DFT results

According to HSE06, MgZn2O3 (Cmc21) has an E_form of -1.94 eV per atom.
According to r²SCAN, HfRaS3 (#140) has an E_form of -2.11 eV per atom.
At the HSE06 level, Na2TiWO6 (R3) shows an E_form of -2.47 eV per atom.
At the r²SCAN+rVV10 level, ZnAl2GeN4 (I-42m) shows an E_form of -1.03 eV per atom.
According to HSE06, BiTaO4 (Pnna) has an E_form of -2.26 eV per atom.
At the r²SCAN+rVV10 level, RbCsBr5Cl (#31) (spin-paired calculation) shows an E_form of -1.14 eV per atom.
At the r²SCAN+rVV10 level, GeH2·NH3·H2O (#4) shows an E_form of -0.43 eV per atom.
According to r²SCAN+rVV10, Bi2CdTe4 (R-3m) has an E_form of -0.32 eV per atom.
At the r²SCAN+rVV10 level, Ti2CrTe4 (#12) shows an E_form of -0.75 eV per atom.
At the r²SCAN+rVV10 level, MgLi2Se2 (#164) shows an E_form of -1.42 eV per atom.
According to r²SCAN, SnCaAs (#129) has an E_form of -0.86 eV per atom.
According to rev-vdW-DF2, ordered GeI0.5Cl3.5 (#8) has an E_form of -0.93 eV per atom.
According to r²SCAN+rVV10, Cd3AsI3 (#25) has an E_form of -0.50 eV per atom.
According to r²SCAN+rVV10, K2CsAs (#225) has an E_form of -0.48 eV per atom.
At the HSE06 level, SnCa3O (#194) shows an E_form of -1.64 eV per atom.
At the r²SCAN level, IrThC2 (#38) shows an E_form of -0.35 eV per atom.